DFT results

r2SCAN predicts that TbNiAl2 in Cmcm has a median phonon energy weighted by contribution to the resistivity at 77 K of 12 meV.
r²SCAN+U predicts that U2(C2O4)F6·2H2O in C2/c has a C rms displacement from equilibrium along a, ⟨u_a²⟩^(1/2), at 298 K of 0.085 angstrom, a r.m.s. amplitude of vibration of carbon parallel to the b axis at 298 K of 0.108 angstrom, a r.m.s. amplitude of thermal vibration of C along the c-axis at T = 298 K of 0.100 angstrom, an O rms displacement from equilibrium along a, ⟨u_a²⟩^(1/2), at 298 K of 0.113 angstrom, a r.m.s. amplitude of vibration of oxygen parallel to the b axis at 298 K of 0.117 angstrom and a r.m.s. amplitude of thermal vibration of O along the c-axis at T = 298 K of 0.127 angstrom.
r2SCAN predicts that ordered Ba1.5Sr0.5Si in Pmc2_1 has a vib. free energy (50 K) of 18 meV atom⁻¹, a vib. free energy (100 K) of 10 meV atom⁻¹, a vib. free energy (200 K) of -20 meV atom⁻¹, a vib. free energy (298 K) of -62 meV atom⁻¹, a vib. free energy (600 K) of -236 meV atom⁻¹ and a vib. free energy (1000 K) of -525 meV atom⁻¹.
r2SCAN predicts that CdBeS2 in Pna2_1 (for T = 300 K) has a κ_L along a in a single 100 nm grain of 2.7 W/m-K, a lattice thermal conductivity along the b axis within a single 100 nm grain of 3.1 W/m-K and a κ_L along c in a single 100 nm grain of 3.0 W/m-K.